Calculated properties

## Pb2SSe (space group P4/nmm), (100) surface, 6.4 Å film
DFT (PBEsol) results
EA: 3.99 eV

## rhombohedral BaIPSr (11-20) surface (space group No. 160), 6.9 Å thin film
HSE06@PBE results
EA: 2.05 eV

## monoclinic ZrO2 (space group P21/c), (010) surface, 5.2 Å film
DFT-LDA results
EA: 1.88 eV
expt.: ZrO2 (phase not stated): electron affinity = 2.5 eV

## rhombohedral MgO2Zn (11-20) surface (space group No. 160), 9.7 Å thin film
PBE+D3(BJ) results
EA: 3.19 eV